First-principles data

Cd₅S₂SeTe₂ (010) surface in #8, 6.5 Å thick by HISS+SOC → theoretical band gap 2.60 eV